AgBi4ReO10 (P-1) / HSE06 / formation energy -1.11 eV per atom
Hf2As (Pnnm) / r²SCAN / formation energy -0.90 eV per atom
Nb2WMoO11 (P21/m) / r²SCAN+rVV10 / formation energy -2.50 eV per atom
RaBa23Bi15O60(NO4) (R3m) / r²SCAN / formation energy -1.89 eV per atom